Calculated properties

r²SCAN+rVV10 gives Br2 Hg1 Se2 Zn2 (P-4m2, No. 115) an electron density-of-states effective mass of 0.19 mₑ, an electron effective mass in the lightest direction of 0.18 mₑ, a largest principal value of the conduction-band effective mass tensor of 0.22 mₑ, an interband spacing to the next-higher band at the electron band edge of 2.30 eV, a valence-band DOS effective mass of 2.83 mₑ and a hole effective mass in the lightest direction of 0.65 mₑ.

DFT (r2SCAN) gives the yttrium zirconium nitride YZrN2 (I41/amd, No. 141) a V/N of 13.2 A^3/atom.

hybrid DFT (HSE06) predicts that Ge1 S3 Sc1 (R-3, No. 148) has a computed smallest valence-to-conduction band separation at the same k-point of 2.11 eV.

DFT (r2SCAN) gives RaVS3 (P63/mmc) a mass per unit volume of 5.30 g/cc, an energy relative to competing phases of 28 meV per atom, an energy of cohesion of 4.61 eV/atom and a DOS(EF) of 0.41 per eV per atom.

DFT (r2SCAN) predicts that As1 Si1 V1 (I4mm, No. 107) has a formation energy of -0.26 eV/atom.

r²SCAN+rVV10 gives Cl1 O4 V1 (P1, No. 1) (remark: without LO-TO splitting) an ω_max(Γ) of 1027 cm^-1.

linear response in PBEsol gives LaRhIr2Ga2 intermetallic (Cmmm, No. 65) an electron-phonon coupling constant λ of 0.86.

DFT (PBEsol) predicts that B1 I2 Zr2 (P-3m1, No. 164) has an electrical resistivity due to phonon scattering at 300 K along the least resistive direction of 25.97 μΩ cm, a ρ_max/ρ_min over crystal directions of 24.68, a phonon-limited electrical resistivity at 77 K from the Ziman formula of 4.71 μΩ cm, a temperature coefficient of the phonon-limited resistivity at 300 K of 0.41 % per K, a Drude scattering time τ at 300 K of 12.8 fs and an unscreened plasma energy ħω_p calculated with the PBEsol functional of 3.16 eV.